| Formula | Symmetry | Case | Method | Remark | Result |
|---|---|---|---|---|---|
| Mo₂WNb₃ | #74 | (001) surface plane, 13.6 Å film | hybrid DFT (HSE06) | - | calculated energy band gap 0.00 eV |
| Pt₃Rh | #123 | substitutional palladium impurity at the platinum site (PdPt) (site 1 of 2), under +2.4% of biaxial strain in the (001) plane, 1 in 24 | r²SCAN-L | - | density of states within about 0.4 eV of the Fermi energy 1.599 states/eV per atom |
| Cu₅Ni₄Co | #12 | (100) surface plane, 12.4 Å film | DFT (r2SCAN) | - | density of states within about 0.2 eV of the Fermi energy 0.699 states/eV per atom; electron spin polarization in an energy window around EF -60.04 %; maximum local spin moment 2.082 Bohr magnetons |
| CoPtF6 | R-3 | Cr substituting for Co, 1 in 4 | DFT (r2SCAN) | - | calculated largest spacing between adjacent energy levels near the Fermi level 0.487 eV; calculated HOMO-LUMO energy gap ΔEHL 0.000 eV |
| YCaO₄ | #8 | substitutional phosphorus impurity at the oxygen site (PO) (site 2 of 4), 6.25% P | DFT (r2SCAN) | - | average bond length at the dopant site (4 nearest neighbors) 1.863 Å; volumetric strain based on volume per atom 5.161 % |
| Ga₂In₂N₃As | #156 | - | DFT (LDA) | - | density of states within about 0.4 eV of the Fermi energy 0.076 states/eV per atom |
| RhPtPd4 | - | (001) film, about 13 Å thick (on the ordered crystal's own axes), with Cu for the outermost Pd | hybrid DFT (HSE06) | - | density of states within about 0.2 eV of the Fermi energy 0.502 states/eV per atom; electron spin polarization in an energy window around EF -60.62 %; maximum local spin moment 1.676 Bohr magnetons |
| Pd₃FeTi₄ | #123 | - | PET-OMat-S (machine-learned potential) | - | bulk modulus B 152 GPa |
| NiPd₂VGe₂ | #11 | (100) surface plane, 12.4 Å film | DFT (r2SCAN) | - | surface energy γ 0.98 J/m^2 |
| AgBaF₆ | #166 | (112̄0) surface plane, 3.8 Å film | DFT (r2SCAN) | - | work function φ 7.67 eV |
| PtNiCo₈Pd₂Cu₄ | #139 | - | hybrid DFT (HSE06) | doubtful: it includes the strain energy of another functional's geometry | alloy formation enthalpy from the P4/mmm parent compounds Cu₂PdCo₄Ni and Cu₂PdCo₄Pt 4.370 meV atom⁻¹ |
| CuSr₂O₂At | #166 | neutral vacant astatine site (VAt), 42-atom cell | r²SCAN+rVV10 | - | M_tot per cell 1 Bohr magnetons; maximum local spin moment 0.013 Bohr magnetons |
| PtRuO₄ | #14 | neutral boron interstitial (Bᵢ), 24-atom cell, from the pure elements | optB88-vdW | doubtful: it includes the strain energy of another functional's geometry | energy of formation -0.69 eV |
| NbHf₂B₆ | #191 | - | DFT-PBEsol | - | θD from the mean sound velocity 751.0 K |
| Zr₂BTe | #194 | - | PET-MAD-S 1.6 (machine-learned potential) | - | formation energy per atom -1.00 eV per atom |
| Sn₂CuAu | #156 | substitutional antimony impurity at the tin site (SbSn) (site 1 of 8), 1 in 24 | HISS | - | density of states within about 0.4 eV of the Fermi energy 0.281 states/eV per atom |
| Ag₂CaS₂ | #164 | (112̄0) surface plane, 4.1 Å film | DFT-PBEsol | - | electron affinity χ 3.43 eV |
| ordered ZnAs₁.₂₅P₀.₇₅ | #1 | - | DFT (r2SCAN) | - | average electron effective mass 0.51 m_0 |
| AlCu₅Ti₆ | #99 | neutral aluminum on the titanium site (AlTi) (site 5 of 6), 48-atom cell | r²SCAN+rVV10 | - | density of states within about 0.4 eV of the Fermi energy 0.521 states/eV per atom |
| Y2Sc6Sb3As5 | Imm2 | - | hybrid DFT (HSE06) | - | calculated energy band gap 0.00 eV |
| ordered Mg₀.₅Zn₀.₅SnTe₂ | #42 | - | PET-OMAD-S (machine-learned potential) | - | volume per atom 37.0 Å³/atom |
| Mg2Zn3S4Se | Imm2 | (010) surface, 7.8 Å film | DFT (r2SCAN) | - | electron affinity χ 3.34 eV |
| Ca3Mg2Al | - | (110) film, about 11 Å thick | DFT-PBEsol | - | density of states within about 0.2 eV of the Fermi energy 0.847 states/eV per atom |
| MoSSe | #58 | 2D sheet, 3 layers | HISS+SOC | - | electron affinity χ 4.02 eV |
| D019 Ir₃W | - | (0001) surface plane, 8.8 Å film | optB88-vdW | - | calculated energy band gap 0.00 eV |
| Ti2ZnGa | P4/mmm | neutral Ga-on-Zn antisite, 32-atom cell, from the pure elements | PET-MAD-S 1.6 (machine-learned potential) | - | energy of formation -0.52 eV |
| ordered GaAs₀.₅Sb₀.₅ | #31 | (010) surface plane, 16.7 Å film | DFT (r2SCAN) | - | electron affinity χ 4.23 eV |
| CoFeSi | #62 | (010) surface plane, 3.7 Å film | PBEsol+SOC | - | calculated energy band gap 0.00 eV |
| ordered MgSe₀.₅Te₀.₅ | #166 | (112̄0) surface plane, 10.0 Å film | HISS | - | calculated energy band gap 1.49 eV |
| Y₄SrSe₅ | #166 | - | hybrid DFT (HSE06) | - | density of states within about 0.4 eV of the Fermi energy 0.343 states/eV per atom |
| HfTiSe2Te2 | P3m1 | I substituting for Te (site 2 of 4), 1 in 12 | vdW-DF2 | doubtful: it includes the strain energy of another functional's geometry | ΔE_sub -1.00 eV |
| Ta3Ni2 | I4/mmm | (110) surface, 8.9 Å film | DFT (r2SCAN) | - | density of states within about 0.2 eV of the Fermi energy 1.028 states/eV per atom |